{"formula": "AlIn3P4", "sg": "Cm", "xc": "B3LYP", "remark": "doubtful: it includes the strain energy of another functional's geometry", "mixing energy relative to InP and AlP in the P63mc structure [meV/atom]": 20.03}